Computed values

With r2SCAN, we obtain for a Na_Al center in tetragonal ordered In₀.₅Al₀.₅P in P4̄m2 (remark: this charge state isn't settled) a distance from the Na atom to its nearest neighbour, Al (charge +4) of 2.65 Å, a displacement of the Na atom from the lattice site (charge +4) of 2.64 Å, a distance from the Na atom to its nearest neighbour, P (charge -1) of 2.64 Å, a displacement of the Na atom from the lattice site (charge -1) of 0.22 Å, a distance from the Na atom to its nearest neighbour, P (charge -2) of 2.61 Å and a displacement of the Na atom from the lattice site (charge -2) of 0.03 Å.